First-principles data

According to HSE06, FrBiCl6 (space group R-3) has a ΔE_f of -0.98 eV/atom.
According to r2SCAN+SOC, AlGa3N2PAs (space group Cm) has a ΔE_f of -0.40 eV/atom.
At the SevenNet-l3i5+D3(BJ) (machine-learned potential) level, CsKHgO2 (space group I4mm) shows a ΔE_f of -1.10 eV/atom.
According to LAK, Hg3SbI3 (space group Pm) (remark: doubtful: it includes the strain energy of another functional's geometry) has a ΔE_f of -0.27 eV/atom.
According to PBEsol, Y2PtCu (space group Amm2) has a ΔE_f of -0.77 eV/atom.
According to HSE06+D3(BJ), Sn2TeS6 (space group P-31m) has a ΔE_f of -0.40 eV/atom.
According to r²SCAN, KInS2 (space group P3m1) has a ΔE_f of -1.02 eV/atom.
At the r2SCAN+SOC level, HfZrAuAg (space group P4mm) shows a ΔE_f of -0.38 eV/atom.